DFT results

Within LDA, a bilayer of WSiGeN4 (N-Si-N-W-N-Ge-N from the bottom) in AbBcBbA CbBaBbC stacking (sites lettered from the bottom, anions in capitals) (remark: not checked against measurements) is found to have an energy relative to AbBcBbA BaAcAaB stacking of 45.05 meV per unit cell, an interlayer spacing between the facing atomic planes of 3.106 Å, an electrostatic potential step (vacuum above minus below) of -963.5 mV, an interlayer shear mode of rigid layers of 6.1 cm-1 and an interlayer breathing mode of rigid layers of 18.9 cm-1.

Within LDA, an antiparallel bilayer of MoGe2N4 in AbBcBbA AcCbCcA stacking (sites lettered from the bottom, anions in capitals) (remark: not checked against measurements) is found to have an energy relative to AbBcBbA BaAcAaB stacking of 76.12 meV per unit cell and an interlayer spacing between the facing atomic planes of 3.556 Å.